First-principles data

Task: estimate the LDA result for Sc3Hf2TiC4 (P-3m1, #164).
Answer: B_0 138 GPa

Task: estimate the r2SCAN result for Ti3W4C7 (P3m1, #156).
Answer: cell volume per atom 10.3 Å3/atom

Task: estimate the r2SCAN+rVV10 result for Li2NiTeO6 (P-31c).
Answer: mass per unit volume 5.03 g/cm^3, formation energy ΔE_cp relative to the most competing phases -36 meV/atom and crystal binding energy relative to isolated atoms 4.31 eV atom⁻¹

Task: estimate the r2SCAN+rVV10 result for H2TeO4 (metatelluric acid) (P21/c, #14).
Answer: cell volume per atom 9.2 Å3/atom

Task: estimate the r2SCAN+rVV10 result for NaCaAlH2F4 (P321, #150).
Answer: B_0 55 GPa

Task: estimate the r2SCAN+rVV10 result for matlockite lead chloride fluoride.
Answer: net spin moment 0.00 Bohr magnetons per atom

Task: estimate the the study of a defect (r2SCAN, against HSE06's band edges) result for Cl_S in In2SeS2 (Fddd, #70).
Answer: E_form (mid-gap Fermi level, growth conditions favoring the defect) -0.28 eV

Task: estimate the r2SCAN+rVV10 result for CsZr4N5 (R-3m, #166).
Answer: formation energy -1.70 eV atom⁻¹

Task: estimate the r2SCAN+rVV10 result for Ag3ZnO4 (R-3m, #166).
Answer: formation energy -0.35 eV atom⁻¹

Q: What does r2SCAN give for BaLaAu2Zn (Pmmn, #59)?
A: The cell volume per atom is 27.1 Å3/atom.

Q: What does r2SCANh give for PbTi2O5 (Pnma, #62) (spin-restricted)?
A: The theoretical minimum direct band gap is 3.77 eV and the mass per unit volume is 6.12 g/cm^3.

Q: What does r2SCAN give for Ru2Si (P-62m, #189)?
A: The formation energy is -0.33 eV atom⁻¹.